* Sc-Hf-Ni compound ScHf₃Ni₄ (Pm): DFT-r2SCAN elastic stiffness C46 1.9 GPa
* LaCuBr₄ (lanthanum copper bromide) (C2/c): r2SCAN+rVV10 shifted to the HSE06 gap refractive index n for 589 nm light polarised nearly normal to the b–c plane 1.99, 589 nm refractive index for polarization 5° off the c-axis 2.05, refractive index n_b at 589 nm 2.08
* La₃SiTe₂ (Fddd): r2SCAN+rVV10 calculated band gap 0.00 eV
* MgMn4S8 (R-3m): DFT-r2SCAN Mn 3d electron count per atom (filled states) 5.2, occupied Mn 3d band centre relative to E_F -3.83 eV, S 3p electron count per atom (filled states) 4.8, occupied S 3p band centre relative to E_F -3.63 eV